HgP2 (space group P63/mmc) | r²SCAN+rVV10 | electrons per atom (filled shells, Hg 5d) 10 | band centre from the valence band top (filled shells, Hg 5d) -6.10 eV | electrons per atom (filled shells, P 3p) 3.3 | band centre from the valence band top (filled shells, P 3p) -4.79 eV
Y-Rh-Ir compound Y2Rh3Ir (space group R-3m) | r²SCAN | states at the Fermi level 0.47 per eV per atom